Simulation summary

CrMoCN (P-3m1, trigonal) by RPA@PBEsol (remark: doubtful: it includes the strain energy of another functional's geometry) → heat of formation -0.22 eV atom⁻¹
LiAgP2 (Cc, monoclinic) by MACE-MPA-0 (machine-learned potential) (remark: doubtful) → heat of formation -0.21 eV atom⁻¹